Calculated properties

TaN (P-62m), ε-phase structure, in tension along [0001], other stresses relaxed
functional: r2SCAN meta-GGA
remark: past the first instability in r2SCAN
separation of the tantalum–nitrogen neighbours most extended by the load at 35% applied tensile strain: 2.491 Å
separation of the tantalum–nitrogen neighbours most extended by the load at 37.5% applied tensile strain: 2.517 Å
separation of the tantalum–nitrogen neighbours most extended by the load at 40% applied tensile strain: 2.542 Å